{"compound": "tetragonal Sr₄H₄BrCl₃", "space_group": "I4mm", "method": "PBEsol", "formation energy [eV/atom]": -1.60}
{"compound": "white tin (Sn)", "system": "(001) biaxial strain, ε = +3%", "method": "GFN1-xTB (tight binding)", "energy relative to the unstrained cell [meV/atom]": 30.26, "mean in-plane stress, positive in tension [GPa]": 6.681}
{"compound": "orthorhombic Nb₃Al", "space_group": "Immm", "method": "PBE", "density of states within about 0.2 eV of the Fermi level [states/eV per atom]": 1.008, "mean Fermi velocity [10⁵ m/s]": 3.183}
{"compound": "hexagonal RhAl", "space_group": "P6₃/mmc", "method": "PET-OMAD-S (machine-learned potential)", "bulk modulus [GPa]": 171}
{"compound": "AlGa3N4", "space_group": "P-43m", "method": "PBEsol", "hole mass (harmonic mean over directions) [m_e]": 0.467, "shear modulus (Hill average) [GPa]": 108.0, "Young's modulus (Hill average) [GPa]": 272.7, "elastic constant C11 [GPa]": 274.2, "elastic constant C12 [GPa]": 149.8}
{"compound": "YNiSb", "space_group": "F-43m", "method": "HSE06", "calculated smallest direct gap [eV]": 1.641}
{"compound": "ZrMoN2", "space_group": "P-6m2", "method": "r2SCAN", "formation energy [eV/atom]": -1.00}
{"compound": "tetragonal TaNb₂", "space_group": "I4/mmm", "method": "PBEsol", "lowest optical phonon at the zone centre (negative if imaginary) [cm⁻¹]": 152.4, "resistivity from phonons at 300 K (in the basal plane) [μΩ cm]": 16.75, "resistivity from phonons at 300 K (along c) [μΩ cm]": 20.26, "electron-phonon coupling constant λ": 1.130, "electrons' mean free path at 300 K [nm]": 2.889}
{"compound": "MgO", "space_group": "Fm-3m", "system": "-1.2% biaxial strain in the (111) plane", "method": "PBEsol", "lattice constant a [Å]": 4.189, "density [g/cm³]": 3.643, "mean distance to the nearest neighbour [Å]": 2.094, "shortest distance from O to its first shell of neighbours [Å]": 2.094, "longest distance from O to its first shell of neighbours [Å]": 2.094, "strain normal to the (111) plane [%]": 0.420, "experiment": "unstrained MgO (periclase, Fm-3m): density 3.58 g/cm³ (298 K); unstrained MgO (rock-salt, Fm-3m): a = 4.21 Å (298 K)"}
{"compound": "trigonal TiTa₃Al₂C₂", "space_group": "P3m1", "method": "BLYP", "remark": "doubtful: it includes the strain energy of another functional's geometry", "formation energy [eV/atom]": -0.60}
{"compound": "antifluorite Rb2Te", "space_group": "Fm-3m", "system": "-2% uniaxial strain along [001]", "method": "PBE", "calculated smallest direct gap [eV]": 2.113}
{"compound": "tetragonal NbRu₂Al", "space_group": "P4/mmm", "method": "PET-OMAD-S (machine-learned potential)", "elastic constant C44 [GPa]": 105.0, "Poisson's ratio (Hill average)": 0.279, "longitudinal speed of sound in a polycrystal [km/s]": 6.355, "transverse speed of sound in a polycrystal [km/s]": 3.521, "elastic Debye temperature [K]": 480.5}